compound & space group & system & functional & remark & result \\
\hline
diamond cubic Si & Fd$\bar{3}$m & H–O complex (H$_\text{i}$–O$_\text{i}$), charge 0, spin 1/2, about Cs symmetry, nucleus: Si with 4 Si at 2.35 to 2.36 Å, 3.51 Å from the atom with the most spin, mean of 2 alike & DD-PBE0 on HSE06 geometries & this charge is never the stable one; probably depends on the cell's size & net spin on the atom (in its Voronoi cell) 0.020 electrons \\
4H-SiC & - & As–N complex (As$_\text{Si}$–N$_\text{C}$), 4H polytype, charge +1, spin 1/2, on the hexagonal site of C and the quasi-cubic site of Si, about Cs symmetry, nucleus: Si with 4 C at 1.86 to 1.89 Å, 3.02 Å from the atom with the most spin, mean of 2 alike & hybrid DFT (HSE06) & - & net spin on the atom (in its Voronoi cell) 0.023 electrons; net s spin on the atom (in its PAW sphere) 0.004 electrons; net p spin on the atom (in its PAW sphere) 0.004 electrons; net d spin on the atom (in its PAW sphere) 0.005 electrons \\
zinc blende SiGe & F$\bar{4}$3m & P–vacancy complex (P$_\text{Ge}$–V$_\text{Si}$), an ordered alloy, charge -2, spin 1/2, about Cs symmetry, nucleus: Si with 4 Ge at 2.40 Å, 6.24 Å from the atom with the most spin, mean of 2 alike & PBEsol on HSE06 geometries & - & net spin on the atom (in its Voronoi cell) 0.010 electrons \\
diamond-cubic Ge & - & vacancy–F complex (V$_\text{Ge}$–F$_\text{i}$), at the measured lattice, charge -2, spin 1/2, about C1 symmetry, nucleus: Ge with 3 Ge at 2.46 to 2.52 Å and 1 F at 2.60 Å, with the most spin & DD-PBE0 on HSE06 geometries & probably depends on the cell's size; sensitive to the k-mesh & net spin on the atom (in its Voronoi cell) 0.177 electrons \\